AgIn4SnS8 (R3m) | r²SCAN | width of the hyperbolic region 0.00 eV | average interband dielectric loss factor ε″ over the 800–2500 nm band 1.3
Co2NiSi (I-4m2) | r²SCAN | width of the hyperbolic region 0.00 eV | average interband dielectric loss factor ε″ over the 800–2500 nm band 30
La2Au3GaAl4 (P-4m2) | r²SCAN | width of the hyperbolic region 0.00 eV | average interband dielectric loss factor ε″ over the 800–2500 nm band 28
Sc3Rh4Ge (P4/mmm) | r²SCAN | width of the hyperbolic region 0.00 eV | average interband dielectric loss factor ε″ over the 800–2500 nm band 33
Rb3Ag2PdBr9 (P-3m1) | r2SCAN+rVV10 | width of the hyperbolic region 0.00 eV | average interband dielectric loss factor ε″ over the 800–2500 nm band 14
Pd8Pt2Sn (C2/m) | r²SCAN | width of the hyperbolic region 0.00 eV | average interband dielectric loss factor ε″ over the 800–2500 nm band 62
PdIn6Bi2 (P-62m) | r2SCAN+rVV10 | width of the hyperbolic region 0.00 eV | average interband dielectric loss factor ε″ over the 800–2500 nm band 75
YPt5Sn2 (Immm) | r²SCAN | width of the hyperbolic region 0.00 eV | average interband dielectric loss factor ε″ over the 800–2500 nm band 33
La2Mg12Ag5 (R-3m) | r²SCAN | width of the hyperbolic region 0.00 eV | average interband dielectric loss factor ε″ over the 800–2500 nm band 48
In5Sn6 (C2/m) | r²SCAN | width of the hyperbolic region 0.00 eV | average interband dielectric loss factor ε″ over the 800–2500 nm band 90
Y2RhZn16 (R3m) | r²SCAN | width of the hyperbolic region 0.00 eV | average interband dielectric loss factor ε″ over the 800–2500 nm band 56
Y3HfNi8 (R3m) | r²SCAN | width of the hyperbolic region 0.00 eV | average interband dielectric loss factor ε″ over the 800–2500 nm band 53
Mg4Rh3Au (R-3m) | r²SCAN | width of the hyperbolic region 0.00 eV | average interband dielectric loss factor ε″ over the 800–2500 nm band 25
MgRh6Zn5 (Immm) | r²SCAN | width of the hyperbolic region 0.00 eV | average interband dielectric loss factor ε″ over the 800–2500 nm band 17
SrLa2B18 (P4/mmm) | r²SCAN | width of the hyperbolic region 0.00 eV | average interband dielectric loss factor ε″ over the 800–2500 nm band 6.8
LaAuIn2 (Cmcm) | r²SCAN | width of the hyperbolic region 0.00 eV | average interband dielectric loss factor ε″ over the 800–2500 nm band 34
YNi3CuAl (P2/m) | r²SCAN | width of the hyperbolic region 0.00 eV | average interband dielectric loss factor ε″ over the 800–2500 nm band 42
CaNiGe (P21/c) | r²SCAN | width of the hyperbolic region 0.00 eV | average interband dielectric loss factor ε″ over the 800–2500 nm band 33
Ca3Ag4Si4 (Immm) | r²SCAN | width of the hyperbolic region 0.00 eV | average interband dielectric loss factor ε″ over the 800–2500 nm band 22
RhPd5In6 (Cmmm) | r²SCAN | width of the hyperbolic region 0.00 eV | average interband dielectric loss factor ε″ over the 800–2500 nm band 11
MgZn4Al2 (I4/mmm) | r²SCAN | width of the hyperbolic region 0.00 eV | average interband dielectric loss factor ε″ over the 800–2500 nm band 81
NiCu4Zn15 (P4/mmm) | r²SCAN | width of the hyperbolic region 0.00 eV | average interband dielectric loss factor ε″ over the 800–2500 nm band 19
Sc5PtAu2 (Pbam) | r²SCAN | width of the hyperbolic region 0.00 eV | average interband dielectric loss factor ε″ over the 800–2500 nm band 34
SrMg2Ni2 (I4/mmm) | r²SCAN | width of the hyperbolic region 0.00 eV | average interband dielectric loss factor ε″ over the 800–2500 nm band 26
Ni8BAs2 (C2/m) | r²SCAN | width of the hyperbolic region 0.00 eV | average interband dielectric loss factor ε″ over the 800–2500 nm band 40
Pd6SnTeS (I4mm) | r²SCAN | width of the hyperbolic region 0.00 eV | average interband dielectric loss factor ε″ over the 800–2500 nm band 41
Sc4CCl6 (Pbam) | r²SCAN | width of the hyperbolic region 0.49 eV | average interband dielectric loss factor ε″ over the 800–2500 nm band 1.3
Sr4Pd4Al (P42/n) | r²SCAN | width of the hyperbolic region 0.00 eV | average interband dielectric loss factor ε″ over the 800–2500 nm band 31
BaPd6As4 (P-6m2) | r²SCAN | width of the hyperbolic region 0.00 eV | average interband dielectric loss factor ε″ over the 800–2500 nm band 39
Ta3Nb4Au2 (C2/m) | r²SCAN | width of the hyperbolic region 0.00 eV | average interband dielectric loss factor ε″ over the 800–2500 nm band 63
NiRh4Zn2Sn (P4/mmm) | r²SCAN | width of the hyperbolic region 0.00 eV | average interband dielectric loss factor ε″ over the 800–2500 nm band 36
Y3Zn11 (Immm) | r²SCAN | width of the hyperbolic region 0.00 eV | average interband dielectric loss factor ε″ over the 800–2500 nm band 40